Calculated properties

Compound & System & Method & Remark & Result \\
\hline
the aqueous equilibrium [Co(H2O)6]³⁺ + NO3⁻ ⇌ [Co(NO3)(H2O)5]²⁺ + H2O & ligand, in any protonation state: nitrate & ωB97M-V/SMD//B3LYP-D4 with no outer waters & this method missed its lab check; the method's mean absolute error on like measurements is 8.1 log units & common logarithm of the equilibrium binding constant at 25 °C 5.6; standard Gibbs energy of reaction (Δ$_r$G°) at 25 °C -32.0 kJ mol⁻¹ \\
reaction of [AlF$_2$(H$_2$O)$_4$]⁺ with F⁻ in water to give dissolved [AlF$_3$(H$_2$O)$_3$] and H$_2$O & - & DLPNO-CCSD(T)/CBS//B3LYP-D4 plus ωB97M-V/SMD solvation with no outer waters & the same calculation in ωB97M-V/SMD missed its lab check; the method's mean absolute error on like measurements is 9.5 log units & common logarithm of the equilibrium binding constant at 25 °C 20.9 \\
reaction of [Fe(H$_2$O)$_6$]³⁺ with C$_2$H$_4$N$_4$ in water to yield [Fe(C$_2$H$_5$N$_4$)(OH)(H$_2$O)$_4$]³⁺ and H$_2$O & ligand, in any protonation state: 3-amino-1,2,4-triazole & LC-ωPBE-D3(BJ)/SMD//B3LYP-D4 with no outer waters & the same calculation in ωB97M-V/SMD missed its lab check; the method's mean absolute error on like measurements is 8.8 log units & common logarithm of the equilibrium binding constant at 25 °C 7.9 \\
the aqueous equilibrium [MoF5(H2O)]²⁻ + F⁻ ⇌ [MoF6]³⁻ + H2O & - & r²SCAN-D4/SMD//B3LYP-D4 with no outer waters & the same calculation in ωB97M-V/SMD missed its lab check; the method's mean absolute error on like measurements is 8.8 log units & common logarithm of the equilibrium binding constant at 25 °C 8.7 \\
complexation equilibrium [Pb(H$_2$O)$_6$]²⁺ + C$_2$H$_2$N$_3$⁻ ⇌ [Pb(C$_2$H$_2$N$_3$)(H$_2$O)$_3$]⁺ + 3 H$_2$O in water & ligand, in any protonation state: 1,2,4-triazole & r²SCAN-D4/SMD//B3LYP-D4 with no outer waters & the same calculation in ωB97M-V/SMD missed its lab check; the method's mean absolute error on like measurements is 8.8 log units & common logarithm of the equilibrium binding constant at 25 °C 9.5 \\
reaction [Co(H$_2$O)$_6$]²⁺ + C$_6$H$_5$O$_7$³⁻ ⇌ [Co(C$_6$H$_5$O$_7$)(H$_2$O)$_3$]⁻ + 3 H$_2$O in aqueous solution & ligand, in any protonation state: citrate & ωB97M-V/C-PCM//B3LYP-D4 with no outer waters & the same calculation in ωB97M-V/SMD missed its lab check & common logarithm of the equilibrium binding constant at 25 °C 29.8 \\
[CeF₃(H₂O)₅]⁺(aq) + F⁻(aq) ⇌ [CeF₄(H₂O)₄](aq) + H₂O & - & ωB97M-V/C-PCM//B3LYP-D4 with no outer waters & the same calculation in ωB97M-V/SMD missed its lab check & common logarithm of the equilibrium binding constant at 25 °C 22.8 \\
reaction of [Fe(C$_3$H$_4$N$_2$)(H$_2$O)$_5$]³⁺ with C$_3$H$_4$N$_2$ in water to yield [Fe(C$_3$H$_4$N$_2$)$_2$(H$_2$O)$_4$]³⁺ and H$_2$O & ligand, in any protonation state: imidazole & r²SCAN-D4/SMD//B3LYP-D4 with 12 explicit outer waters & the same calculation in ωB97M-V/SMD missed its lab check; the method's mean absolute error on like measurements is 1.9 log units & common logarithm of the equilibrium binding constant at 25 °C 4.2 \\
aqueous complex formation ([Ni(H$_2$O)$_6$]^2+ + C$_2$H$_3$N$_4$^- = [Ni(C$_2$H$_4$N$_4$)(OH)(H$_2$O)$_4$]^+ + H$_2$O) & ligand, in any protonation state: 3-amino-1,2,4-triazole & ωB97M-V/SMD//B3LYP-D4 with 12 explicit outer waters & this method missed its lab check; the method's mean absolute error on like measurements is 1.8 log units & common logarithm of the equilibrium binding constant at 25 °C 7.9; standard Gibbs energy of reaction (Δ$_r$G°) at 25 °C -45.1 kJ mol⁻¹ \\
complexation equilibrium [Ca(H$_2$O)$_9$]²⁺ + C$_2$H$_4$NO$_2$⁻ ⇌ [Ca(C$_2$H$_4$NO$_2$)(H$_2$O)$_5$]⁺ + 4 H$_2$O in water & ligand, in any protonation state: glycinate & LC-ωPBE-D3(BJ)/SMD//B3LYP-D4 with no outer waters & the same calculation in ωB97M-V/SMD missed its lab check; the method's mean absolute error on like measurements is 8.8 log units & common logarithm of the equilibrium binding constant at 25 °C 11.8 \\
Zn(C$_2$H$_3$O$_2$)(H$_2$O)$_5$+ + C$_2$H$_3$O$_2$- = Zn(C$_2$H$_3$O$_2$)$_2$(H$_2$O)$_4$ + H$_2$O (aqueous) & ligand, in any protonation state: acetate & ωB97M-V/SMD//B3LYP-D4 with 12 explicit outer waters & this method missed its lab check; the method's mean absolute error on like measurements is 1.8 log units & common logarithm of the equilibrium binding constant at 25 °C 1.4; standard Gibbs energy of reaction (Δ$_r$G°) at 25 °C -8.2 kJ mol⁻¹ \\
La(HO$_2$)$_2$(H$_2$O)$_5$+ + HO$_2$- = La(HO$_2$)$_3$(H$_2$O)$_3$ + 2 H$_2$O (in aqueous solution) & ligand, in any protonation state: peroxide & LC-ωPBE-D3(BJ)/SMD//B3LYP-D4 with no outer waters & the same calculation in ωB97M-V/SMD missed its lab check; the method's mean absolute error on like measurements is 8.8 log units & common logarithm of the equilibrium binding constant at 25 °C 8.6 \\
[Ru(H$_2$O)$_6$]²⁺ + C$_2$H$_8$N$_2$ = [Ru(C$_2$H$_8$N$_2$)(H$_2$O)$_4$]²⁺ + 2 H$_2$O (aqueous) & ligand, in any protonation state: ethylenediamine & ωB97M-V/C-PCM//B3LYP-D4 with no outer waters & the same calculation in ωB97M-V/SMD missed its lab check & common logarithm of the equilibrium binding constant at 25 °C 24.6 \\
reaction [Ce(H$_2$O)$_8$]³⁺ + H$_2$PO$_4$⁻ ⇌ [Ce(H$_2$PO$_4$)(H$_2$O)$_7$]²⁺ + H$_2$O in aqueous solution & ligand, in any protonation state: phosphate & LC-ωPBE-D3(BJ)/SMD//B3LYP-D4 with no outer waters & the same calculation in ωB97M-V/SMD missed its lab check; the method's mean absolute error on like measurements is 8.8 log units & common logarithm of the equilibrium binding constant at 25 °C 5.1 \\
aqueous equilibrium [Pb(H2O)6]²⁺ + C2H4O7P2⁴⁻ ⇌ [Pb(C2H4O7P2)(H2O)]²⁻ + 5 H2O & ligand, in any protonation state: 1-hydroxyethane-1,1-diphosphonate & r²SCAN-D4/SMD//B3LYP-D4 with 12 explicit outer waters & the same calculation in ωB97M-V/SMD missed its lab check; the method's mean absolute error on like measurements is 1.9 log units & common logarithm of the equilibrium binding constant at 25 °C 17.9 \\
the aqueous equilibrium [GeF4(H2O)2] + F⁻ ⇌ [GeF5(H2O)]⁻ + H2O & - & DLPNO-CCSD(T)/CBS//B3LYP-D4 plus ωB97M-V/SMD solvation with no outer waters & the same calculation in ωB97M-V/SMD missed its lab check; the method's mean absolute error on like measurements is 9.5 log units & common logarithm of the equilibrium binding constant at 25 °C 22.1 \\
reaction [In(H$_2$O)$_6$]³⁺ + C$_7$H$_5$O$_2$⁻ ⇌ [In(C$_7$H$_5$O$_2$)(H$_2$O)$_5$]²⁺ + H$_2$O in aqueous solution & ligand, in any protonation state: benzoate & ωB97M-V/SMD//B3LYP-D4 with no outer waters & this method missed its lab check; the method's mean absolute error on like measurements is 8.1 log units & common logarithm of the equilibrium binding constant at 25 °C 12.0; standard Gibbs energy of reaction (Δ$_r$G°) at 25 °C -68.5 kJ mol⁻¹ \\
the aqueous equilibrium [Cu(H2O)4]⁺ + S2O3²⁻ ⇌ [Cu(S2O3)(H2O)3]⁻ + H2O & ligand, in any protonation state: thiosulfate & ωB97M-V/SMD//B3LYP-D4 with 12 explicit outer waters & this method missed its lab check; the method's mean absolute error on like measurements is 1.8 log units & common logarithm of the equilibrium binding constant at 25 °C 10.4; standard Gibbs energy of reaction (Δ$_r$G°) at 25 °C -59.6 kJ mol⁻¹ \\
aqueous complexation reaction [Ru(H₂O)₆]³⁺ + F⁻ = [RuF(H₂O)₅]²⁺ + H₂O & - & ωB97M-V/SMD//B3LYP-D4 with 12 explicit outer waters & this method missed its lab check; the method's mean absolute error on like measurements is 1.8 log units & common logarithm of the equilibrium binding constant at 25 °C 2.9; standard Gibbs energy of reaction (Δ$_r$G°) at 25 °C -16.7 kJ mol⁻¹ \\
the aqueous equilibrium [Hg(H2O)6]²⁺ + C2H3N3 ⇌ [Hg(C2H3N3)(H2O)5]²⁺ + H2O & ligand, in any protonation state: 1,2,4-triazole & r²SCAN-D4/SMD//B3LYP-D4 with no outer waters & the same calculation in ωB97M-V/SMD missed its lab check; the method's mean absolute error on like measurements is 8.8 log units & common logarithm of the equilibrium binding constant at 25 °C 3.1 \\
aqueous complex formation ([Cd(H$_2$O)$_7$]^2+ + C$_2$H$_3$O$_2$^- = [Cd(C$_2$H$_3$O$_2$)(H$_2$O)$_6$]^+ + H$_2$O) & ligand, in any protonation state: acetate & PBE0-D3(BJ)/SMD//B3LYP-D4 with no outer waters & the same calculation in ωB97M-V/SMD missed its lab check; the method's mean absolute error on like measurements is 8.8 log units & common logarithm of the equilibrium binding constant at 25 °C 5.2 \\
substitution of H$_2$O in [Fe(H$_2$O)$_6$]²⁺ by F⁻ to give [FeF(H$_2$O)$_5$]⁺ in water & - & r²SCAN-D4/SMD//B3LYP-D4 with no outer waters & the same calculation in ωB97M-V/SMD missed its lab check; the method's mean absolute error on like measurements is 8.8 log units & common logarithm of the equilibrium binding constant at 25 °C 17.2 \\
formation of [Al(HSO$_3$)(OH)(H$_2$O)$_4$]⁺ and H$_2$O from [Al(H$_2$O)$_6$]³⁺ and SO$_3$²⁻ in aqueous solution & ligand, in any protonation state: sulfite & r²SCAN-D4/SMD//B3LYP-D4 with no outer waters & the same calculation in ωB97M-V/SMD missed its lab check; the method's mean absolute error on like measurements is 8.8 log units & common logarithm of the equilibrium binding constant at 25 °C 26.7 \\
complexation equilibrium [Co(H$_2$O)$_6$]²⁺ + C$_5$H$_{10}$NO$_2$S⁻ ⇌ [Co(C$_5$H$_{10}$NO$_2$S)(H$_2$O)$_3$]⁺ + 3 H$_2$O in water & ligand, in any protonation state: L-methioninate & PBE0-D3(BJ)/SMD//B3LYP-D4 with no outer waters & the same calculation in ωB97M-V/SMD missed its lab check; the method's mean absolute error on like measurements is 8.8 log units & common logarithm of the equilibrium binding constant at 25 °C 17.8 \\